When InGaTe3 (Cmc21) (+4.5% uniaxial strain along [100]) is calculated with r2SCAN+D3(BJ), the lowest optical phonon at the zone centre (negative if imaginary) is 24.43 cm⁻¹. When Al4N3P (P3m1) (on the lattice of Ga4N3P) is calculated with r²SCAN, the lowest optical phonon at the zone centre (negative if imaginary) is 116.9 cm⁻¹. We ran r²SCAN on Sr2CaInO (strontium calcium indium oxide) (P4/mmm) and found that its lowest optical phonon at the zone centre (negative if imaginary) is 75.94 cm⁻¹, its resistivity from phonons at 300 K (in the basal plane) is 45.62 μΩ cm, its resistivity from phonons at 300 K (along c) is 28.88 μΩ cm, its electron-phonon coupling constant λ is 0.251 and its electrons' mean free path at 300 K is 8.696 nm. We ran GGA-PBEsol on NiCr2SnO6 (nickel chromium tin oxide) (R3) and found that its lowest optical phonon at the zone centre (negative if imaginary) is 173.2 cm⁻¹. When Hf3TiO8 (C2/m) is calculated with GGA-PBEsol, the lowest optical phonon at the zone centre (negative if imaginary) is 68.65 cm⁻¹, the mean electronic relative permittivity is 5.486 and the long-wavelength refractive index (mean over directions) is 2.342. We ran MACE-MPA-0 (machine-learned potential) on HfIr2B2 (hafnium iridium boride) (I4/mmm) and found that its lowest optical phonon at the zone centre (negative if imaginary) is 94.59 cm⁻¹. We ran r2SCAN+D3(BJ)-ATM on Mg5S4Te (I-4m2) (-1% equibiaxial strain in (001)) and found that its lowest optical phonon at the zone centre (negative if imaginary) is 51.54 cm⁻¹, its mean electronic relative permittivity is 4.088, its long-wavelength refractive index (mean over directions) is 2.022 and its birefringence (extraordinary less ordinary index) is -0.002. When Sr2CAs2ClBr (Cm) (-1.5% uniaxial strain along [010]) is calculated with GGA-PBEsol, the lowest optical phonon at the zone centre (negative if imaginary) is 34.07 cm⁻¹. We ran GGA-PBEsol on XA-type Fe2CoSi (-0.75% equibiaxial strain in (001)) and found that its lowest optical phonon at the zone centre (negative if imaginary) is 269.3 cm⁻¹. We ran GGA-PBEsol on Sr3In2O5Se (P4/mmm) (on the lattice of Ba3In2O5Se) and found that its lowest optical phonon at the zone centre (negative if imaginary) is -105.4 cm⁻¹. We ran GGA-PBEsol on ZnHg3S4 (zinc mercury sulfide) (I-42m) and found that its lowest optical phonon at the zone centre (negative if imaginary) is 29.20 cm⁻¹. We ran GGA-PBEsol on VRhGa intermetallic (I4mm) and found that its lowest optical phonon at the zone centre (negative if imaginary) is 175.4 cm⁻¹, its resistivity from phonons at 300 K (in the basal plane) is 44.14 μΩ cm, its resistivity from phonons at 300 K (along c) is 38.29 μΩ cm, its electron-phonon coupling constant λ is 0.592 and its electrons' mean free path at 300 K is 4.205 nm. When CdHgZnSe3 (Cm) is calculated with r²SCAN, the lowest optical phonon at the zone centre (negative if imaginary) is 27.88 cm⁻¹, the mean lattice thermal conductivity at 300 K is 1.635 W/(m K) and the mean lattice thermal conductivity at 300 K with a single isotope of each element is 1.644 W/(m K). When Cd3Zn2SSe4 (R3m) is calculated with Stillinger-Weber (force field), the lowest optical phonon at the zone centre (negative if imaginary) is 42.00 cm⁻¹. We ran GGA-PBEsol on Ti2Rh intermetallic (I4/mmm) (+0.5% equibiaxial strain in (100)) and found that its lowest optical phonon at the zone centre (negative if imaginary) is 174.7 cm⁻¹. We ran vdW-DF-cx on Ta2Co intermetallic (I4/mcm) and found that its lowest optical phonon at the zone centre (negative if imaginary) is 101.2 cm⁻¹. When KAgO2 (potassium silver oxide) (C2/c) is calculated with r²SCAN, the lowest optical phonon at the zone centre (negative if imaginary) is 98.52 cm⁻¹, the mean electronic relative permittivity is 3.771 and the long-wavelength refractive index (mean over directions) is 1.942. When Pb5Se7 (lead selenide) (C2/m) (lattice parameters set to Sn5Se7 values) is calculated with r²SCAN, the lowest optical phonon at the zone centre (negative if imaginary) is 22.73 cm⁻¹. When YbWF6 (Fm-3m) is calculated with GGA-PBEsol, the lowest optical phonon at the zone centre (negative if imaginary) is 42.07 cm⁻¹. When defect chalcopyrite CdAl2Te4 is calculated with r²SCAN, the lowest optical phonon at the zone centre (negative if imaginary) is 52.98 cm⁻¹, the mean lattice thermal conductivity at 300 K is 3.754 W/(m K), the lattice thermal conductivity across the c axis at 300 K is 3.602 W/(m K), the lattice thermal conductivity along the c axis at 300 K is 4.058 W/(m K) and the mean lattice thermal conductivity at 300 K with a single isotope of each element is 3.821 W/(m K). When LaRuP (lanthanum ruthenium phosphide) (P4/nmm) is calculated with GGA-PBEsol, the lowest optical phonon at the zone centre (negative if imaginary) is 104.1 cm⁻¹. We ran MACE-MPA-0 (machine-learned potential) on CuHg2InS4 (copper mercury indium sulfide) (Cm) (lattice parameters set to CuHg2InSe4 values) (remark: doubtful: this method may have relaxed the cell to another structure than the given one) and found that its lowest optical phonon at the zone centre (negative if imaginary) is 26.96 cm⁻¹. We ran PET-OMat-S (machine-learned potential) on Cu2Au2Ag (C2/c) (+0.75% biaxial strain in the (001) plane) and found that its lowest optical phonon at the zone centre (negative if imaginary) is 34.05 cm⁻¹. When InGa5As3Sb3 (P3m1) (ε_biax = +2.4% in the (0001) plane, all other strains zero) is calculated with r²SCAN, the lowest optical phonon at the zone centre (negative if imaginary) is 32.24 cm⁻¹.